TiFeO₄ (I-4m2), Os(Fe) defect, substitution level 1/5
functional: HSE06 hybrid DFT
remark: doubtful
total spin moment ms of the cell: 16 μ_B
maximum site-projected spin moment: 3.958 μ_B

CoNi₂Ga₃ (P4/mmm)
functional: SevenNet-0 (machine-learned potential)
single-crystal elastic constant C44: 61.02 GPa
Voigt-Reuss-Hill Poisson ratio ν_VRH: 0.411
polycrystalline longitudinal elastic wave velocity vl: 4.753 km s⁻¹
transverse wave speed cT in a polycrystalline solid: 1.843 km s⁻¹
Debye temperature from elastic constants: 270.3 K

Cs₆AgAuO₂ (P-6m2)
functional: DFT (PBEsol)
average electron effective mass: 0.50 m_e

BaMg3 (Fm-3m), (110) surface, 11.0 Å film
functional: DFT (PBEsol)
electronic DOS in a window of about ±0.2 eV centered on the Fermi energy: 0.898 states/eV per atom

CdSe (P42/mnm), (001) surface, 4.3 Å film
functional: HSE06 hybrid DFT
⟨dNN⟩: 2.518 Å
extent of the slab's atomic coordinates along the surface normal: 2.646 Å
minimum atomic pair distance r_min: 2.518 Å

W2MnB2 (P4/mbm), neutral B interstitial, 30-atom cell, from the pure elements
functional: HSE06 hybrid DFT
remark: not the ground state; doubtful: it includes the strain energy of another functional's geometry
formation energy E_f: 3.44 eV

Sc₂Pd₃Al (P-3m1)
functional: r2SCAN meta-GGA
formation energy per atom: -0.95 eV atom⁻¹

LaYAgAl (P4mm), Pb(Al) defect, substitution level 1/8
functional: HSE06 hybrid DFT
remark: doubtful: it includes the strain energy of another functional's geometry
ΔE_sub: -0.34 eV